Calculated properties

When tetragonal Fe2AlSi [P4/mmm, no. 123] (ε_biax = -3.6% in the (100) plane) is calculated with MS-B86bl, the volume is 10.4 Å³/atom. When monoclinic ordered In0.25Ga0.75Sb [Pm, no. 6] is calculated with SG4, the volume is 29.8 Å³/atom. When FePtNi10 [C2/m] (-0.8% uniaxial strain along [010]) is calculated with SevenNet-0 (machine-learned potential), the volume is 11.3 Å³/atom. We ran MACE-MPA-0 (machine-learned potential) on tetragonal SrNiSi [P4/nmm, no. 129] and found that its volume is 22.8 Å³/atom. We ran r²SCAN on TiNH [F-43m] and found that its volume is 8.4 Å³/atom. When double perovskite Sr2AlTaO6 [Fm-3m] (at 5 GPa) is calculated with r²SCAN, the volume is 11.5 Å³/atom. We ran r²SCAN on SrCa2O3 [Immm] and found that its volume is 15.8 Å³/atom. We ran r²SCAN+SOC on orthorhombic Sc4As3Te [Cmmm, no. 65] and found that its volume is 21.7 Å³/atom. We ran WC on orthorhombic B3AlP3As [Amm2, no. 38] and found that its volume is 14.3 Å³/atom. We ran MACE-MPA-0 (machine-learned potential) on orthorhombic Mn2WSi [Ama2, no. 40] and found that its volume is 12.5 Å³/atom. We ran vdW-DF-cx on rhombohedral Cd3GeI8 [R-3m, no. 166] and found that its volume is 35.4 Å³/atom. When cubic ordered Cs0.75Li0.25Br [Pm-3m, no. 221] is calculated with AM05, the volume is 44.2 Å³/atom.